Calculated properties

SiO₂(101) (α-cristobalite, 4.9 single silanols/nm²), reaction Zr-O-H* + GaMe3 → Zr-O-GaMe2* + CH4 (next cycle's ligand exchange; following O-H* + ZrCl4 → O-ZrCl3* + HCl and then O-ZrCl3* + H2O → O-ZrCl2(OH)* + HCl and then O-ZrCl2(OH)* + H2O → O-ZrCl(OH)2* + HCl and then O-ZrCl(OH)2* + H2O → O-Zr(OH)3* + HCl; the grafted Zr is bonded to one O and one OH of the surface), slab area 1.63 nm² per cell by r2SCAN+rVV10 (remark: not checked against measurements) => reactant adsorption energy (negative if bound) -0.99 eV, ΔE from infinitely separated reactants to infinitely separated products -1.50 eV, reaction energy at the best site found, after byproduct desorption and relative to the separated reactants -1.63 eV, reaction energy ΔE_r before product desorption, referenced to the separated reactants -1.62 eV, gaseous product desorption energy 0.12 eV
rutile cell of 12 TiO₂ formula units with 1 Ti replaced with Sr and 1 O atom removed, minimum-energy configuration among those tried, relaxed to σ = 0, SG P1, ideal rutile axes a ≤ b, one domain, 0 K, constant strain by LDA (remark: the same calculation in r2SCAN+rVV10 missed its lab check; the rutile cell is probably only metastable; the rutile cell is partly reconstructed; the rutile cell can't hold a distortion that may lower it; the cell is polar, so this may be a frozen ferroelectric's response; undoped rutile TiO2 comes out much too soft) => static relative permittivity ε_r (lowest principal value) 53.0, intermediate principal static dielectric constant 62.6, maximum principal static relative permittivity 70.8
luzonite Ga₀.₇₅Al₀.₂₅As, substitutional Cd on the Al site (Cd_Al), alloy with an ordered atomic arrangement by r2SCAN with HSE06 band edges (remark: this method missed its lab check) => highest stable charge state 0.00 e, lowest thermodynamically stable charge state -1 e
CH₃CH(CH₂)NCHCH* → CH₃CH(CH)NCHCH* + H* on the Ni/Si-terminated NiSi(010) surface (lattice parameters b < a < c) by harmonic transition-state theory on rev-vdW-DF2 (remark: this method missed its lab check on barriers) => log10 k_fwd (s⁻¹) at 200 °C 1.1, log10 k_fwd (s⁻¹) at 300 °C 3.2, log10 k_fwd (s⁻¹) at 400 °C 4.7, log10 of the reverse reaction rate per site in s⁻¹ at unit coverages and 300 °C 6.7
amorphous Si3N4 with 4.3 NH2 and 4.3 NH per nm², etch step (*N)2(*NH)Si(NH2) + HCl(g) → (*N)2(*NH)SiCl + NH3(g) (HCl replacing NH2), at the Si that starts bonded to N at 1.71, N at 1.71, N at 1.81 and N at 1.85 Å, whose 1.71 Å bond breaks, 1.16 nm² cell by transition-state theory on rev-vdW-DF2//r2SCAN+rVV10 (remark: r2SCAN+rVV10 missed its lab check on barriers; a higher saddle may lie on the way; its edge-sharing tetrahedra may be unusually reactive; one patch of a glass that a learned potential made; one site of one small amorphous model; the saddle covers only a later part of the step; the surface is metastable, as it has a lower form) => log10 reaction rate (s⁻¹ per free site, from gas, 1 Torr, 250 °C) -3.1, log10 reaction rate (s⁻¹ per free site, from gas, 1 Torr, 600 °C) -0.9
amorphous InZnO_x (In/Zn = 1/5), Zn atom (bonded to 4 O at 1.94 to 1.99 Å), defect-free quenched configuration #4 by r2SCAN with semicore states (remark: such values missed their lab check; a learned potential made the glass) => ⁶⁷Zn quadrupole coupling constant (C_Q) 8.9 MHz
SiO₂-covered Si(001) (model #2), Si atom (bonded to 3 O at 1.61 to 1.65 Å and 1 Si at 2.49 Å; 1.2 Å from the defect's centre; 5.6 Å into the amorphous SiO2 from the other interface) at an O vacancy (charge 0; 5.2 Å into the amorphous SiO2 from the interface) in a stack by r2SCAN ΔSCF on HSE06 geometries (remark: atoms' shifts narrowly missed their lab check; one small model of the interface; the frozen core made Si's shifts 12% too large in test molecules) => Si 2p chemical shift relative to the same atom in the absence of the defect -0.66 eV
2H-WS2 in P63/mmc, C on S's site next to Mo on W's site, 2H polytype, at the measured lattice, charge 0, Cs symmetry, local vibrational mode: the 5th highest of 5, mostly of atoms other than the defect's C, in a phonon gap by r2SCAN (remark: its lab check passed, but had no case like this) => harmonic frequency ω 201 1/cm
a shorted capacitor of polar (Pca21) HfO2 (001) between Mo(110) electrodes, 8 cation planes thick, bcc Mo strained to fit the film, abrupt single-domain model, polarization counted from cubic fluorite, with 1 O added for each outermost cation at its top interface, polarized away from the top interface by PBEsol with a finer k-mesh on r2SCAN+rVV10 geometries (remark: not checked against measurements; an energy is sensitive to the k-mesh; includes any change in the interface's reconstruction) => relative formation energy ΔE_f (stoichiometric interface as zero, O₂ reservoir at 0 K, uncorrected) -3.79 eV per O added
single Co atom adsorbed on a pseudomorphic Pd bilayer on Ru(0001) by r2SCAN+rVV10 (remark: not checked against measurements; the added element's arrangement is assumed) => adatom migration barrier for hopping in the most favourable direction 0.118 eV
interstitial O near the interface in model 2 of a-SiO₂ on a-InGaZnO₄, 6.3 Å into the amorphous InGaZnO4 from interface 2, bonded to 1 Ga + 1 In + 1 Zn at charge +2, bonded to 1 Ga + 1 In + 1 Zn at charge -2 by HSE06 (remark: one site in one model; a metastable level; the defect moves or rebonds away from this site; not converged with the cell's size; its depth differs with its charge; this method missed its lab check) => trap energy E_T − E_V for the -1/-2 transition, with respect to the a-InGaZnO₄ valence band 1.37 eV, (-1/-2) charge transition level below the CBM of amorphous InGaZnO₄ 1.25 eV, trap energy E_T − E_V for the -1/-2 transition, with respect to the a-SiO₂ valence band 2.12 eV, (-1/-2) charge transition level below the CBM of amorphous SiO₂ 5.35 eV
2H-WSe₂, Re-vacancy pair (Re_W–V_Se), 2H polytype, experimental lattice constants, charge state -1 by r2SCAN => average Bader charge of 2 Se atoms 4.1 Å from the defect center -0.56 e, average Bader charge of 2 W atoms 4.2 Å from the defect center 1.08 e, average Bader charge of 2 Se atoms 4.2 Å from the defect center -0.57 e
Hf in P6₃/mmc, no. 194, Fᵢ migration, highest saddle point along the three-dimensional migration path, F with 3 Hf in its first coordination shell by r2SCAN => lower vibrational energy ħω of F perpendicular to the migration path (host atoms fixed) 52 meV, upper local-mode energy ħω_⊥ of fluorine transverse to the path (frozen host) 54 meV
H loss from adsorbed SiH₃CH₃ to give SiH₂CH₃* and H* on the Co/Si termination of CoSi(100) after preadsorption of 4.3 PF₃/nm², cell cross-section 1.17 nm^2 by rev-vdW-DF2 => length of the breaking Si-H bond in the transition state 2.32 Å, abs(ν_imag) at the TS, rigid slab 367 1/cm, Bader charge on the adsorbate in the transition state (net) 0.08 e, ZPE(TS) − ZPE(reactant state) -0.07 eV
amorphous GaZnO_x (Ga/Zn = 1/1), O atom (bonded to 1 Ga and 2 Zn; 1.56 Å from the defect) at interstitial H (charge -1; as a hydroxyl; nearest metals Zn at 2.4 Å, Zn at 2.5 Å, Ga at 2.6 Å, Zn at 2.7 Å and Ga at 2.9 Å) by r2SCAN (remark: not checked against measurements; a learned potential made the glass; metals trap two of the electrons; without the cell's charged background, about 0.2 eV higher per unit of positive charge; with the core hole its sign may differ) => ΔE_B(O 1s, initial state) with respect to the pristine-film O average -0.15 eV, O 1s BE shift (initial state only, same atom, defective minus pristine) -0.09 eV
an α-In2Se3-type monolayer of Al2Se3, relaxed from a polar start, fourfold metal below and sixfold above by HSE06 on r2SCAN+rVV10 geometries (remark: not checked against measurements) => calculated E_gap 2.38 eV
fluorinated (1̄11) facet of m-HfO₂ carrying 18.3 F per nm², one impact of a neutral 50 eV Ar atom, incident at 75° from the normal, on a line that passes 1.62 Å from F 0.6 Å above the top and 1.93 Å from F 1.8 Å above the top, slab at 0 K by r2SCAN molecular dynamics (remark: one trajectory, not a mean) => kinetic energy of the atoms remaining in or on the target in the last MD frame (241 fs) 4.98 eV, ΔE_pot at end of run (241 fs) 5.90 eV, cumulative energy removed by heat-bath damping at the end of the run (t = 241 fs) 2.32 eV
activated complex in the gas-phase protolytic reaction between WH₃F₃ and H₂ that yields WH₄F₂ and HF, singlet reaction channel by ωB97X-D3(BJ) => absolute value of the imaginary frequency 622 1/cm, length of the extra tungsten-hydrogen bond connecting the two reaction partners 2.10 Å, W-H MBO (additional reactant–reactant bond) 0.14, overall charge on the first reactant's atoms by Hirshfeld (stockholder) partitioning -0.02 e
C in Fd-3m, Ge on C's site next to a vacancy of C, charge -1, spin 1/2, about C2h symmetry, nucleus: C with 4 C at 1.53 to 1.56 Å, 1.53 Å from the atom with the most spin, mean of 4 alike by PBEsol on HSE06 geometries (remark: not a gapped ground state in this method) => isotropic ¹³C hyperfine coupling constant -4.57 MHz, ¹³C anisotropic hyperfine parameter b (A∥ = a + 2b) 0.54 MHz, site spin magnetisation (Voronoi-cell integration) 0.001 electrons
gaseous BCpMe2, name: (cyclopentadienyl)dimethylborane by ωB97M-V//ωB97X-D3(BJ) => C 2p component of the MO emptied upon vertical ionization 96 %, rms radius of the hole orbital for vertical ionization 1.7 Å
wurtzite AlN in P63mc, Mg on Al's site next to Zr on Al's site, charge -1, spin 1/2, about Cs symmetry, nucleus: N with 3 Al at 1.84 to 1.88 Å and 1 Zr at 2.13 Å, 2.13 Å from the atom with the most spin, mean of 2 alike by HSE06 => isotropic part of the nitrogen-14 hyperfine tensor -1.06 MHz, ¹⁴N dipolar HFCC A_dip (A∥ = A_iso + 2A_dip) 1.69 MHz, e²Qq/h (¹⁴N) -0.73 MHz, quadrupolar asymmetry parameter η_Q 0.63, site spin magnetisation (Voronoi-cell integration) 0.047 electrons, site-projected net spin of p character (PAW sphere) 0.008 electrons
wurtzite GaN in P63mc, Mn on Ga's site next to a vacancy of Ga, charge 0, spin 5/2, about Cs symmetry, nucleus: Ga with 4 N at 1.93 to 1.95 Å, 4.51 Å from the atom with the most spin, mean of 2 alike by DD-PBE0 on HSE06 geometries (remark: may be spin-contaminated; the isotropic part lacks core polarization) => isotropic hyperfine parameter a(⁶⁹Ga) -19.1 MHz, dipolar hyperfine coupling T(⁶⁹Ga) (A∥ = A_iso + 2T) -0.16 MHz
isolated Pt adatom on W(110) under 1.5% biaxial compressive strain by RPBE (remark: not checked against measurements) => adatom migration barrier for hopping in the most favourable direction 0.573 eV
NiSi₂ in Fm3̄m, no. 225, vacancy-mediated migration of Bi, occupying the Si lattice site, associated with a missing Si atom by PBEsol on r2SCAN geometries (remark: not checked against measurements) => vacancy–solute binding energy, positive for attraction 0.91 eV